Formula; Case; Functional; Remark; In 3d chemical shift in binding energy, referenced to the average of all In sites in the defect-free film [eV]
InGaZnO4 in the amorphous state; "In atom (with a share of the trapped electrons; neighbours O at 2.14, 2.25, 2.26, 2.29 and 2.46 Å; nearest metal Zn at 2.69 Å; 1.94 Å from the defect) at an O vacancy (charge 0; the missing O was bonded to 1 In and 3 Zn; nearest metals Zn at 1.6 Å, Zn at 1.8 Å, In at 1.9 Å, Zn at 2.5 Å and Ga at 3.3 Å)"; HSE06 ΔSCF on r²SCAN geometries; "not checked against measurements; a learned potential made the glass"; -0.45